- amorphous In-Zn oxide (In:Zn = 5:1), O atom (bonded to 4 In; to 3 In without the defect; 2.79 Å from the defect) at interstitial H (charge -1; as H on metal; nearest metals In at 1.9 Å, In at 2.0 Å, Zn at 2.7 Å, In at 3.2 Å and In at 3.4 Å): LAK on r2SCAN geometries (remark: such values missed their lab check; a learned potential made the glass; usually not the lowest form at this charge) quadrupole coupling C_Q of ¹⁷O -3.06 MHz
- amorphous multicomponent oxide with In, Ga and Zn cations in a mole ratio of 1:3:6, O atom (bonded to 2 Ga and 1 Zn at 1.81 to 1.98 Å), defect-free quenched configuration #8: HSE06 on r2SCAN geometries (remark: such values missed their lab check; a learned potential made the glass) quadrupole coupling C_Q of ¹⁷O 5.14 MHz
- amorphous In-Ga-Zn oxide (In:Ga:Zn = 2:1:3), O atom (bonded to 2 In and 1 Ga; to 2 In, 1 Ga and 1 Zn without the defect; 1.62 Å from the defect) at interstitial H (charge -1; as a hydroxyl; nearest metals Zn at 2.1 Å, Zn at 2.3 Å, Zn at 2.4 Å, In at 2.5 Å and In at 2.7 Å): LAK on r2SCAN geometries (remark: such values missed their lab check; a learned potential made the glass; the structure isn't a minimum in HSE06; metals trap two of the electrons, and in HSE06 such forms are almost never as stable as charge +1; includes a lasting rearrangement of the glass) quadrupole coupling C_Q of ¹⁷O -3.65 MHz
- amorphous indium-gallium oxide (1:5 In:Ga), O atom (bonded to 3 Ga; 2.96 Å from the defect) at interstitial H (charge -1; as H on metal; nearest metals Ga at 1.6 Å, In at 2.3 Å, Ga at 3.0 Å, In at 3.1 Å and Ga at 3.2 Å): LAK on r2SCAN geometries (remark: such values missed their lab check; a learned potential made the glass; usually not the lowest form at this charge) quadrupole coupling C_Q of ¹⁷O 4.83 MHz
- amorphous indium-gallium oxide (2:1 In:Ga), O atom (bonded to 3 In and 1 Ga; 3.09 Å from the defect) at an O vacancy (charge 0; the missing O was bonded to 1 In and 2 Ga; nearest metals Ga at 1.5 Å, In at 2.1 Å, Ga at 2.1 Å, In at 3.0 Å and In at 3.5 Å): LAK on r2SCAN geometries (remark: such values missed their lab check; a learned potential made the glass) quadrupole coupling C_Q of ¹⁷O 3.27 MHz
- amorphous indium-zinc oxide (1:1 In:Zn), O atom (bonded to 3 In and 1 Zn; 3.94 Å from the defect) at interstitial H (charge -1; as a hydroxyl; nearest metals In at 2.5 Å, In at 2.5 Å, In at 2.7 Å, Zn at 2.8 Å and In at 2.9 Å): HSE06 on r2SCAN geometries (remark: such values missed their lab check; a learned potential made the glass; it may ionize in a larger cell; metals trap two of the electrons, and in HSE06 such forms are almost never as stable as charge +1) quadrupole coupling C_Q of ¹⁷O -2.32 MHz
- amorphous gallium-zinc oxide (2:1 Ga:Zn), O atom (bonded to 2 Ga and 1 Zn; 2.67 Å from the defect) at an O vacancy holding two H (charge +2; as one H on metal and a hydroxyl; the missing O was bonded to 2 Ga and 1 Zn; nearest metals Ga at 1.8 Å, Ga at 1.9 Å, Zn at 3.2 Å, Ga at 3.4 Å and Ga at 3.5 Å): DFT (r2SCAN) (remark: such values missed their lab check; a learned potential made the glass) quadrupole coupling C_Q of ¹⁷O 5.07 MHz, field-gradient asymmetry η 0.01
- Ga₂O₃ in the amorphous phase, O atom (bonded to 3 Ga; 2.75 Å from the defect) at an O vacancy with one H 3.0 Å away (charge -1; as H on metal; the missing O was bonded to 3 Ga; the metals nearest to the vacant site are Ga at 1.5 Å, Ga at 1.8 Å, Ga at 2.3 Å, Ga at 3.2 Å and Ga at 3.5 Å): DFT (r2SCAN) (remark: such values missed their lab check; a learned potential made the glass; metals trap two of the electrons) quadrupole coupling C_Q of ¹⁷O 6.15 MHz, field-gradient asymmetry η 0.57
- amorphous multicomponent oxide with In, Ga and Zn cations in a mole ratio of 3:1:2, O atom (bonded to 1 In and 2 Ga; 2.75 Å from the defect) at an O vacancy holding two H (charge 0; as two H on metals; the missing O was bonded to 4 In; nearest metals In at 2.1 Å, In at 2.2 Å, In at 2.5 Å, In at 2.5 Å and Ga at 3.6 Å): DFT (r2SCAN) (remark: such values missed their lab check; a learned potential made the glass) quadrupole coupling C_Q of ¹⁷O 5.71 MHz, field-gradient asymmetry η 0.21
- amorphous gallium-zinc oxide (5:1 Ga:Zn), O atom (bonded to 3 Ga at 1.85 to 2.08 Å), defect-free quenched configuration #4: DFT (r2SCAN) (remark: such values missed their lab check; a learned potential made the glass; the sign means little, as η is near 1) quadrupole coupling C_Q of ¹⁷O 4.43 MHz, field-gradient asymmetry η 0.91
- amorphous indium-gallium oxide (1:2 In:Ga), O atom (bonded to 3 In and 1 Ga; 2.77 Å from the defect) at an O vacancy holding one H (charge +1; as H on metal; the missing O was bonded to 2 Ga; nearest metals Ga at 1.8 Å, Ga at 2.0 Å, Ga at 2.7 Å, In at 3.3 Å and In at 3.6 Å): HSE06 on r2SCAN geometries (remark: such values missed their lab check; a learned potential made the glass) quadrupole coupling C_Q of ¹⁷O 3.51 MHz
- amorphous multicomponent oxide with In, Ga and Zn cations in a mole ratio of 5:1:3, O atom (bonded to 2 In and 1 Zn; 3.06 Å from the defect) at an O vacancy with one H 2.5 Å away (charge -1; as H on metal; the missing O was bonded to 3 In and 1 Zn; the metals nearest to the vacant site are In at 1.6 Å, In at 1.8 Å, Zn at 2.7 Å, In at 2.7 Å and In at 3.3 Å): LAK on r2SCAN geometries (remark: such values missed their lab check; a learned potential made the glass; metals trap two of the electrons, and in HSE06 such forms are almost never as stable as charge +1) quadrupole coupling C_Q of ¹⁷O 4.13 MHz
- amorphous indium-zinc oxide (1:2 In:Zn), O atom (bonded to 1 In and 3 Zn; 3.85 Å from the defect) at interstitial H (charge +1; as a hydroxyl; nearest metals Zn at 2.4 Å, Zn at 2.5 Å, In at 2.7 Å, In at 2.7 Å and Zn at 3.0 Å): DFT (r2SCAN) (remark: such values missed their lab check; a learned potential made the glass) quadrupole coupling C_Q of ¹⁷O 2.70 MHz, field-gradient asymmetry η 0.69
- amorphous multicomponent oxide with In, Ga and Zn cations in a mole ratio of 2:1:2, O atom (bonded to 1 In and 3 Zn; 3.05 Å from the defect) at interstitial H (charge +1; as a hydroxyl; nearest metals Zn at 2.3 Å, Ga at 2.5 Å, Zn at 2.5 Å, In at 2.7 Å and Ga at 2.9 Å): HSE06 on r2SCAN geometries (remark: such values missed their lab check; a learned potential made the glass) quadrupole coupling C_Q of ¹⁷O 2.98 MHz
- amorphous In-Ga-Zn oxide (In:Ga:Zn = 4:1:1), O atom (bonded to 4 In at 2.10 to 2.46 Å), defect-free, quenched sample 6: HSE06 on r2SCAN geometries (remark: such values missed their lab check; a learned potential made the glass; the sign means little, as η is near 1) quadrupole coupling C_Q of ¹⁷O 1.46 MHz
- amorphous multicomponent oxide with In, Ga and Zn cations in a mole ratio of 1:4:1, O atom (bonded to 1 In and 2 Ga at 1.83 to 2.18 Å), defect-free quenched configuration #6: DFT (r2SCAN) (remark: such values missed their lab check; a learned potential made the glass) quadrupole coupling C_Q of ¹⁷O -4.84 MHz, field-gradient asymmetry η 0.58
- amorphous multicomponent oxide with In, Ga and Zn cations in a mole ratio of 1:3:2, O atom (bonded to 2 In and 1 Ga; 2.74 Å from the defect) at an O vacancy holding one H (charge +1; as H on metal; the missing O was bonded to 2 In and 1 Ga; nearest metals In at 1.9 Å, In at 2.1 Å, Ga at 2.8 Å, Zn at 3.3 Å and Ga at 3.4 Å): LAK on r2SCAN geometries (remark: such values missed their lab check; a learned potential made the glass) quadrupole coupling C_Q of ¹⁷O 2.75 MHz
- amorphous multicomponent oxide with In, Ga and Zn cations in a mole ratio of 2:1:1, O atom (bonded to 3 In and 1 Ga; 2.64 Å from the defect) at an O vacancy (charge 0; the missing O was bonded to 1 In, 2 Ga and 1 Zn; nearest metals Ga at 1.6 Å, Ga at 1.6 Å, In at 2.2 Å, Zn at 2.4 Å and In at 3.7 Å): DFT (r2SCAN) (remark: such values missed their lab check; a learned potential made the glass) quadrupole coupling C_Q of ¹⁷O -2.08 MHz, field-gradient asymmetry η 0.74
- amorphous In-Ga-Zn oxide (In:Ga:Zn = 3:2:1), O atom (bonded to 2 In and 2 Ga; 2.61 Å from the defect) at interstitial H (charge -1; as H on metal; nearest metals In at 1.8 Å, Ga at 2.5 Å, Zn at 2.7 Å, In at 3.0 Å and Ga at 3.1 Å): LAK on r2SCAN geometries (remark: such values missed their lab check; a learned potential made the glass; usually not the lowest form at this charge; the sign means little, as η is near 1) quadrupole coupling C_Q of ¹⁷O 2.53 MHz
- amorphous indium-zinc oxide (2:1 In:Zn), O atom (bonded to 3 In and 1 Zn; 3.85 Å from the defect) at interstitial H (charge +1; as a hydroxyl; nearest metals In at 2.7 Å, In at 2.8 Å, Zn at 2.8 Å, In at 2.9 Å and In at 3.1 Å): HSE06 on r2SCAN geometries (remark: such values missed their lab check; a learned potential made the glass) quadrupole coupling C_Q of ¹⁷O -1.32 MHz
- amorphous In-Ga-Zn oxide (In:Ga:Zn = 2:3:1), O atom (bonded to 2 In, 1 Ga and 1 Zn at 1.96 to 2.24 Å), defect-free, quenched sample 4: DFT (r2SCAN) (remark: such values missed their lab check; a learned potential made the glass) quadrupole coupling C_Q of ¹⁷O 3.08 MHz, field-gradient asymmetry η 0.75
- a-InGaZnO₄ (cooling rate 3 K/ps), O atom (bonded to 2 In and 1 Ga; 3.15 Å from the defect) at an O vacancy (charge +2; the missing O was bonded to 3 Ga; nearest metals Ga at 1.6 Å, Ga at 2.1 Å, Ga at 2.7 Å, Ga at 2.7 Å and In at 3.2 Å): LAK on r2SCAN geometries (remark: such values missed their lab check; a learned potential made the glass; includes a lasting rearrangement of the glass) quadrupole coupling C_Q of ¹⁷O -5.00 MHz
- amorphous multicomponent oxide with In, Ga and Zn cations in a mole ratio of 1:2:1, O atom (bonded to 2 In and 1 Ga; 3.90 Å from the defect) at interstitial H (charge +1; as a hydroxyl; nearest metals Ga at 2.5 Å, Zn at 2.5 Å, Zn at 2.6 Å, In at 2.8 Å and Ga at 3.0 Å): DFT (r2SCAN) (remark: such values missed their lab check; a learned potential made the glass) quadrupole coupling C_Q of ¹⁷O 5.31 MHz, field-gradient asymmetry η 0.37
- amorphous In-Ga oxide (In:Ga = 3:1), O atom (bonded to 2 In and 1 Ga; 3.22 Å from the defect) at an O vacancy holding one H (charge -1; as H on metal; the missing O was bonded to 3 In and 1 Ga; nearest metals In at 2.1 Å, In at 2.2 Å, Ga at 2.5 Å, In at 2.7 Å and In at 3.6 Å): DFT (r2SCAN) (remark: such values missed their lab check; a learned potential made the glass; it may ionize in a larger cell; metals trap two of the electrons, and in HSE06 such forms are almost never as stable as charge +1) quadrupole coupling C_Q of ¹⁷O 5.14 MHz, field-gradient asymmetry η 0.47
- amorphous multicomponent oxide with In, Ga and Zn cations in a mole ratio of 5:1:6, O atom (bonded to 3 In; 3.11 Å from the defect) at an O vacancy holding two H (charge +2; as one H on metal and a hydroxyl; the missing O was bonded to 2 In and 1 Ga; nearest metals Ga at 1.8 Å, In at 2.3 Å, In at 2.4 Å, Zn at 3.4 Å and Zn at 3.7 Å): DFT (r2SCAN) (remark: such values missed their lab check; a learned potential made the glass) quadrupole coupling C_Q of ¹⁷O 5.38 MHz, field-gradient asymmetry η 0.24
- amorphous In-Ga-Zn oxide (In:Ga:Zn = 1:1:4), O atom (bonded to 2 Ga and 1 Zn; 2.69 Å from the defect) at an O vacancy (charge 0; the missing O was bonded to 2 Ga and 2 Zn; nearest metals Ga at 1.5 Å, Ga at 1.6 Å, Zn at 2.5 Å, Zn at 2.8 Å and Zn at 3.3 Å): LAK on r2SCAN geometries (remark: such values missed their lab check; a learned potential made the glass; includes a lasting rearrangement of the glass) quadrupole coupling C_Q of ¹⁷O 5.38 MHz
- In₂O₃ in the amorphous phase, O atom (bonded to 4 In at 2.06 to 2.39 Å), defect-free quenched configuration #6: DFT (r2SCAN) (remark: such values missed their lab check; a learned potential made the glass) quadrupole coupling C_Q of ¹⁷O -1.64 MHz, field-gradient asymmetry η 0.25
- amorphous gallium-zinc oxide (1:2 Ga:Zn), O atom (bonded to 1 Ga and 2 Zn at 1.81 to 1.91 Å), defect-free quenched configuration #5: DFT (r2SCAN) (remark: such values missed their lab check; a learned potential made the glass) quadrupole coupling C_Q of ¹⁷O 4.63 MHz, field-gradient asymmetry η 0.17
- amorphous In-Ga-Zn oxide (In:Ga:Zn = 1:1:2), O atom (bonded to 1 In, 1 Ga and 2 Zn; 3.23 Å from the defect) at interstitial H (charge +1; as a hydroxyl; nearest metals Zn at 2.4 Å, Zn at 2.6 Å, Zn at 2.8 Å, Ga at 2.9 Å and In at 3.0 Å): HSE06 on r2SCAN geometries (remark: such values missed their lab check; a learned potential made the glass; includes a lasting rearrangement of the glass) quadrupole coupling C_Q of ¹⁷O 4.29 MHz
- amorphous Ga-Zn oxide (Ga:Zn = 1:1), O atom (bonded to 3 Ga and 1 Zn; to 3 Ga without the defect; 3.27 Å from the defect) at interstitial H (charge +1; as a hydroxyl; nearest metals Zn at 2.5 Å, Ga at 2.5 Å, Zn at 2.5 Å, Zn at 2.6 Å and Ga at 2.8 Å): DFT (r2SCAN) (remark: such values missed their lab check; a learned potential made the glass; includes a lasting rearrangement of the glass; the sign means little, as η is near 1) quadrupole coupling C_Q of ¹⁷O -3.33 MHz, field-gradient asymmetry η 0.91
- amorphous Ga-Zn oxide (Ga:Zn = 1:5), O atom (bonded to 4 Zn; 3.87 Å from the defect) at interstitial H (charge +1; as a hydroxyl; nearest metals Zn at 2.3 Å, Zn at 2.3 Å, Zn at 2.4 Å, Zn at 2.6 Å and Zn at 2.9 Å): HSE06 on r2SCAN geometries (remark: such values missed their lab check; a learned potential made the glass) quadrupole coupling C_Q of ¹⁷O -1.87 MHz
- amorphous indium-gallium oxide (1:1 In:Ga), O atom (bonded to 2 In and 1 Ga; 3.83 Å from the defect) at an O vacancy holding one H (charge +1; as H on metal; the missing O was bonded to 1 In and 2 Ga; nearest metals Ga at 1.9 Å, In at 2.3 Å, Ga at 2.8 Å, In at 3.5 Å and In at 3.6 Å): HSE06 on r2SCAN geometries (remark: such values missed their lab check; a learned potential made the glass) quadrupole coupling C_Q of ¹⁷O 5.20 MHz